Within r2SCAN+U, Sr2NiRuO6 in P4/mnc is found to have a Ru–O nearest-neighbor distance of 1.91 Å, a Ni–O nearest-neighbor distance of 2.02 Å and a Sr–O nearest-neighbor distance of 2.63 Å.
ordered AlSb0.5As0.5 in P-4m2 was studied in r2SCAN+rVV10, where its Al–As nearest-neighbor distance equals 2.50 Å and its Al–Sb nearest-neighbor distance equals 2.63 Å.
La2RhGa3 in Fmmm was studied in r²SCAN, where its Ga–Ga nearest-neighbor distance equals 2.51 Å, its Rh–Ga nearest-neighbor distance equals 2.52 Å, its La–Rh nearest-neighbor distance equals 3.15 Å and its La–Ga nearest-neighbor distance equals 3.22 Å.
Within r2SCAN+U, Rb3U4O12 in R-3m is found to have a U–O nearest-neighbor distance of 2.09 Å and a Rb–O nearest-neighbor distance of 2.98 Å.
Within r²SCAN, LaYSbO2 in I4mm is found to have an Y–O nearest-neighbor distance of 2.24 Å, a La–O nearest-neighbor distance of 2.35 Å and an Y–Sb nearest-neighbor distance of 3.55 Å.
Within r²SCAN, Pd3PtSe4 in P42/m is found to have a Pt–Se nearest-neighbor distance of 2.43 Å and a Pd–Se nearest-neighbor distance of 2.47 Å.
Within r²SCAN, Ag3In2Ga2 in C2/m is found to have a Ga–Ga nearest-neighbor distance of 2.61 Å, an Ag–Ga nearest-neighbor distance of 2.74 Å and an Ag–In nearest-neighbor distance of 2.81 Å.
Within r2SCAN+rVV10, BaNbS4 in C2/c is found to have a S–S nearest-neighbor distance of 2.07 Å, a Nb–S nearest-neighbor distance of 2.37 Å and a Ba–S nearest-neighbor distance of 3.18 Å.